Computed values

- amorphous SiO2 with 4.1 OH per nm², band of the C-C stretch of CH3 bonded to C (mixed with the N-C stretch of CH2 bonded to C and N; the lower in wavenumber of 2 such; 2 modes per cell) at the reacting site after the step O-H* + O-Hf(NEtMe)3* → (O)2Hf(NEtMe)2* + HNEtMe (earlier: Hf(NEtMe)4 binds at O-H and loses NEtMe as HNEtMe), 1.5 nm² cell: rev-vdW-DF2 (remark: such values missed their lab check in r2SCAN+rVV10; one small patch, and a learned potential made the glass; the product may have lower forms) intensity-weighted ⟨ν̃_harm⟩ 876 1/cm